DFT results

Task: estimate the DFT (PBEsol) result for the band of the antisymmetric C-H stretch of CH2 bonded to C and O (one mode per cell) at the reacting site after the step O-H* + SiMe3(OEt) → O-SiMe2(OEt)* + CH4 on hydroxylated (101) face of α-cristobalite SiO2 with 4.9 OH nm⁻² present as single silanols (supercell cross-section 1.6 nm²) (remark: not checked against measurements; the product may have lower forms; rough, from few k-points).
Answer: infrared intensity (per cell, summed over both in-plane directions) 16 km/mol

Q: What does DFT (PBEsol) give for the band of the twist of NH2 bonded to Hf and Si (one mode per cell) at the reacting site after the step N-H* + HfCl4 → N-HfCl3* + HCl on amorphous Si3N4 with 4.3 NH2 and 4.3 NH per nm² (1.2 nm² cell) (remark: not checked against measurements; one small patch, and a learned potential made the glass; the product may have lower forms)?
A: The infrared intensity (per cell, field normal to the surface) is 1.6 km/mol.

Task: estimate the rev-vdW-DF2 result for the band of the C-C stretch of CH3 bonded to C (mixed with the rock of CH3 bonded to C; the highest in wavenumber of 3 such; one mode per cell) at the reacting site after the step Si-H* + Hf(NEtMe)4 → Si-Hf(NEtMe)3* + HNEtMe on Si(100)-(2×1), with one H on each dimer atom (1.2 nm² cell) (remark: not checked against measurements; the product may have lower forms).
Answer: infrared intensity (per cell, field normal to the surface) 3.1 km/mol

Q: What does rev-vdW-DF2 give for the band of the O-H stretch of OH bonded to two Hf (one mode per cell) at the reacting site after the step O-H* + MoO2Cl2 → O-MoO2Cl* + HCl on amorphous HfO2 slab bearing 6.7 OH per square nanometer of surface (supercell cross-section 1.2 nm²) (remark: not checked against measurements; one small patch, and a learned potential made the glass; the product may have lower forms)?
A: The infrared intensity (per cell, field normal to the surface) is 23 km/mol.